Computed values

[r2SCAN+rVV10] gadolinium substituted on the hafnium site at the 180° domain wall on (100) in ferroelectric Pca2_1 HfO2, defect of charge -1 at (0, 0, 0) in paraelectric parent coordinates, one per 51 Å² of wall, tetragonal pattern unreversed, polar layers unshifted, oxygen staying within its cation tetrahedron as the wall advances (remark: not checked against measurements; depends on the cell's width): domain-wall motion barrier without the defect, for the same wall area = 0.308 eV